First-principles data

## BaCu2Bi2O8 in R-3
GGA-PBEsol results
calculated band gap: 0.00 eV

## GaS in P-6m2, free-standing 2D crystal, 2-layer
DFT-LDA results
electron affinity: 3.95 eV

## ScBAs2 in Cm, Sn substituting for Sc (12-fold site), 1 in 9
GGA-PBE results
lattice constant a: 15.60 Å
lattice constant b: 3.422 Å
lattice constant c: 8.360 Å
mean distance from the doped site to its 12 nearest neighbours: 3.127 Å
change in volume per atom: 2.039 %

## IrPd3 in P-3m1, (10-10) surface, 9.4 Å film
DFT-LDA results
density of states within about 0.2 eV of the Fermi level: 1.705 states/eV per atom

## IrCoGeSi in P21
DFT-LDA results
remark: doubtful: it includes the strain energy of another functional's geometry
energy of formation: -0.38 eV per atom

## Ca3MgF8 in Pm-3m
GGA-PBE results
remark: doubtful: the cell and its end members may not have kept one structure
energy of mixing from CaF2 and MgF2 in the Fm-3m structure: 31.23 meV/atom

## ZnSiS3 in R3m, sheet, 1 layer
PBE+D3(BJ) results
cleavage energy: 0.44 J/m²

## MgZn2O3 in I-4m2, neutral O vacancy (next to 4 Zn), under -2.4% of biaxial strain in the (001) plane, 30-atom cell, from the pure elements
GGA-PBE results
remark: doubtful: it includes the strain energy of another functional's geometry
defect formation energy: 3.15 eV

## BiSb3S3Te3, Se substituting for Te (site 1 of 3) in a sheet, 1 in 6
HSE06@PBE results
calculated widest gap near the Fermi level: 1.258 eV
calculated gap between filled and empty levels: 1.258 eV

## diaspore (HAlO2) in Pnma, (010) surface, 5.7 Å film
GGA-PBEsol results
ionization potential: 7.22 eV

## Cs2PtI6 in Fm-3m, (111) surface, 13.0 Å film
CHGNet 0.3.0 (machine-learned potential) results
surface energy: 0.02 J/m²

## (1 1 0) monoclinic CoGe surface, 10.6 Å thick film
r2SCAN meta-GGA results
density of states within about 0.2 eV of the Fermi level: 0.678 states/eV per atom

## (1 1 0) α-KBH4 surface in F-43m, 4.7 Å thick film
HSE06+D3(BJ) results
electron affinity: 1.09 eV

## Pb3SiC2, neutral Pb-on-Si antisite in a sheet, 24-atom cell
GGA-PBE results
density of states within about 0.4 eV of the Fermi level: 0.292 states/eV per atom

## ScAlO3 in R32, Ge atom occupying an Al lattice site, substitution level 1/8
PET-OMat-S (machine-learned potential) results
substitution energy: 4.36 eV

## Al2AsPO8 in P222, neutral O self-interstitial, simulation box of 24 atoms
HSE06@PBE results
calculated widest gap near the Fermi level: 5.185 eV
calculated gap between filled and empty levels: 5.185 eV

## (0001) Te-I surface, 9.9 Å thick film
HSE06 hybrid DFT results
work function: 4.66 eV
expt.: Te (P3121): work function 4.73 eV (thermal work function)

## Co3Ni4Cu3 in P3m1
r2SCAN+rVV10 results
density of states within about 0.4 eV of the Fermi level: 0.785 states/eV per atom
spin polarisation near the Fermi level: -59.90 %
largest spin moment on one atom: 2.004 μB

## (1 1 0) Ni2ZnCu surface in Fm-3m, 4.0 Å thick film
GGA-PBEsol results
remark: doubtful
density of states within about 0.2 eV of the Fermi level: 0.919 states/eV per atom

## (0001) Mn3Sn surface in P63/mmc, 4.2 Å thick film
GGA-PBE results
work function: 4.20 eV

## FeB in Pnma, (001) surface, 7.9 Å film
GGA-PBEsol results
surface energy: 3.35 J/m²

## Te5Se7 in P1
GGA-PBEsol results
lattice constant a: 5.512 Å
lattice constant b: 8.231 Å
lattice constant c: 8.320 Å

## C15 ZrV2 in Fd-3m, Ta atom occupying a Zr lattice site, substitution level 1/8
r2SCAN meta-GGA results
lattice constant a: 7.311 Å
mean distance from the doped site to its 16 nearest neighbours: 3.008 Å
change in volume per atom: -0.998 %

## hcp Zn in P63/mmc
GGA-PBEsol results
remark: doubtful
lattice constant c: 4.783 Å
expt.: a = 2.66, c = 4.94 Å (hexagonal)